First-principles data

Crystal & Case & Functional & Remark & Result \\
\hline
Ru(PF3)5(a) → Ru(PF3)4(a) + PF3(a) on iodine-precovered ruthenium (0001) at 2.5 I nm⁻² & slab cell with a surface area of 1.59 nm² & harmonic transition-state theory on rev-vdW-DF2 & this method missed its lab check on clean surfaces' barriers; the layer has a lower arrangement that the search missed; the search may have missed a lower arrangement of the layer; the saddle is mainly another motion than the bond's breaking; may be too fast, as any rise to the separated fragments isn't counted; a reactant or product has no intact minimum; further bonds break past the saddle & log10 of the forward rate constant in s⁻¹ (200 °C) 5.5; log10 of the forward rate constant in s⁻¹ (300 °C) 6.5; log10 of the forward rate constant in s⁻¹ (400 °C) 7.2; log10 of the reaction probability per collision from the gas (300 °C, if the layer doesn't block it) -6.0 \\
the reaction Mo(CO)6* → Mo(CO)5* + CO* on Mo(110) precovered with 11.4 H per nm² & 1.75 nm² cell & harmonic transition-state theory on rev-vdW-DF2 & this method missed its lab check on clean surfaces' barriers; may be too fast, as any rise to the separated fragments isn't counted & log10 of the forward rate constant in s⁻¹ (200 °C) 12.5; log10 of the forward rate constant in s⁻¹ (300 °C) 12.6; log10 of the forward rate constant in s⁻¹ (400 °C) 12.7; log10 of the reaction probability per collision from the gas (300 °C, if the layer doesn't block it) 0.0 \\
the reaction RhO(chd)* → Rh(chd)* + O* on Rh(111) & chd: 1,3-cyclohexadiene & harmonic transition-state theory on optB88-vdW//rev-vdW-DF2 & the same calculation in rev-vdW-DF2 missed its lab check on barriers & log10 of the forward rate constant in s⁻¹ (200 °C) 11.6; log10 of the forward rate constant in s⁻¹ (300 °C) 11.8; log10 of the forward rate constant in s⁻¹ (400 °C) 11.9; log10 of the backward rate constant in s⁻¹ (300 °C, per site at unit coverages) 10.2 \\